First-principles data

According to r²SCAN+D3(BJ), chalcopyrite ZnGeP2 (space group I-42d) (+1.5% uniaxial strain along [001], other dimensions held) has a directional harmonic mean hole mass ⟨1/mh*⟩⁻¹ of 0.209 m0. When unstrained ZnGeP2 (I-42d) is measured, the hole mass is 0.5 m_e (260 to 430 K, transport).

According to WC, ordered Ge0.5Si0.5O2 (space group Cmmm) has an average volume per atom of 8.7 Å^3/atom.

At the HSE06 level, alpha-YbH2 (remark: 4f levels left out) shows a theoretical direct band gap of 5.037 eV.

At the PET-MAD-S 1.6+D3(BJ) (machine-learned potential) level, Sb4S2TeSeI4 (space group Pm) (+3.6% shear deformation between [010] and [100]) shows an elastic strain energy of 0.843 meV per atom and a tangential stress of 0.239 GPa.

According to PBE, BaCaSn2O6 (space group P4/mmm) (remark: doubtful) has a directional harmonic mean hole mass ⟨1/mh*⟩⁻¹ of 1.077 m0.

According to r2SCAN, SrGa2 (space group P6/mmm) has a cell length a of 4.308 Å, a c-axis length of 4.790 Å, a density of 4.899 g/cm^3 and a mean nearest-neighbour distance of 2.809 Å. In experiments on SrGa2 (P6/mmm), a = 4.345 Å (AlB2 type).

At the PBE level, ordered PdGe0.5Si0.5 (space group Pmn21) shows a density of states within about 0.2 eV of the Fermi energy of 0.259 states/eV per atom.

According to r2SCAN, Ba2ScNbO6 (space group P4/mmm) has a cell length a of 4.116 Å, a c-axis length of 8.305 Å, a density of 6.002 g/cm^3, a mean nearest-neighbour distance of 2.173 Å, a smallest first-neighbour distance of niobium of 1.939 Å and a maximum first-shell Nb–neighbour separation r_max of 2.058 Å.

According to LDA, MnFePtNi (space group Pmmm) (+1.5% uniaxial deformation along [100]) has a density of states within about 0.2 eV of the Fermi energy of 1.319 states/eV per atom, a spin polarization around the Fermi energy of -5.94 % and a largest atomic spin magnetic moment of 2.936 μB.

According to PBEsol, CuAu-I ordered In0.5Ga0.5As (remark: doubtful) has a VRH shear modulus G of 30.21 GPa, a polycrystalline Young's modulus (Hill) of 77.88 GPa, a C11 of 102.5 GPa, a C12 of 34.21 GPa, a C13 of 46.90 GPa and a C33 of 92.86 GPa.

At the PBE level, InAlO3 (space group R3c) (biaxially strained by +2% in the (0001) plane) shows an ε⊥ (normal to the (0001) plane) of -1.300 %.

At the r2SCAN level, CsCdF3 (space group Pm-3m) (in the CsMgF3 lattice) shows a mean nearest-neighbour distance of 2.271 Å and a mean bond length between the Cd site and its 6 nearest neighbours of 2.097 Å.

According to SCAN, rock-salt ZrC (under 20 GPa pressure) has a density of states within about 0.2 eV of the Fermi energy of 0.132 states/eV per atom, a polarization-averaged intraband plasma energy of 3.307 eV and a ρ × λ (directional average) of 31.36 10⁻¹⁶ Ω m².

According to PBE+SOC, Sn3PbSe2Te2 (space group I4/mmm) (-3% biaxial strain in the (001) plane) has an average volume per atom of 29.2 Å^3/atom.

According to PBE, ordered Mg0.25Zn0.75O (space group I-42m) (+3% (100) biaxial strain, out-of-plane dimension fixed) (remark: without LO-TO splitting) has a highest optical phonon frequency at Γ of 478 cm⁻¹.

According to r²SCAN+D3(BJ), ordered W0.5Mo0.5SSe (space group P-6m2) (biaxially strained by +1% in the (0001) plane) has an average volume per atom of 19.5 Å^3/atom.